Simulation summary

r2SCAN+rVV10 predicts that Cu3TaTe4 (P-43m) has a DOS effective mass of electrons mde of 2.35 m_e, a lightest principal electron mass of 1.00 m_e, an electron effective mass in the heaviest direction of 1.00 m_e, an interband spacing to the next-higher band at the electron band edge of 0.52 eV, a valence-band DOS effective mass of 1.19 m_e and a lowest hole effective mass in any crystal direction of 0.56 m_e.
r2SCAN+rVV10 predicts that KSn2Br5 (I4/mcm) has a magnetization M of 0.00 μ_B/atom.